* SrIn$_2$ (space group No. 194): r²SCAN electron-phonon resistivity at 300 K 43.0 μΩ cm
* Lu$_3$SnC (space group No. 221): PBEsol + spin-orbit coupling electron-phonon resistivity at 300 K 26.0 μΩ cm
* SrPdAs (space group No. 194): r²SCAN electron-phonon resistivity at 300 K 31.0 μΩ cm
* YSn$_2$ (space group No. 63): r²SCAN electron-phonon resistivity at 300 K 21.0 μΩ cm
* Nb$_3$P (space group No. 86): GGA-PBEsol electron-phonon resistivity at 300 K 150.0 μΩ cm
* Y$_3$Mg$_7$Ru (space group No. 194): r²SCAN electron-phonon resistivity at 300 K 36.0 μΩ cm
* Ba$_2$Ga$_7$Sn (space group No. 115): PBEsol + spin-orbit coupling electron-phonon resistivity at 300 K 19.0 μΩ cm
* omega-hafnium: r²SCAN electron-phonon resistivity at 300 K 36.0 μΩ cm; vs measured: Hf (P63/mmc): resistivity = 33.1 μΩ cm
* antiperovskite Y$_3$SnC: r²SCAN electron-phonon resistivity at 300 K 33.0 μΩ cm
* Pd3Te2 (space group Cmcm): r²SCAN electron-phonon resistivity at 300 K 38.0 μΩ cm
* titanium tin carbide MAX phase: PBEsol + spin-orbit coupling electron-phonon resistivity at 300 K 14.0 μΩ cm
* Zr$_8$N$_5$ (space group No. 115): r²SCAN electron-phonon resistivity at 300 K 56.0 μΩ cm
* ZrAuGa (space group No. 187): PBEsol + spin-orbit coupling electron-phonon resistivity at 300 K 51.0 μΩ cm
* A15 Mo3Pt (space group Pm-3n): PBEsol + spin-orbit coupling electron-phonon resistivity at 300 K 67.0 μΩ cm
* scandium digermanide (space group No. 141): r²SCAN electron-phonon resistivity at 300 K 24.0 μΩ cm
* ε-Ti2N (space group P42/mnm): r²SCAN electron-phonon resistivity at 300 K 23.0 μΩ cm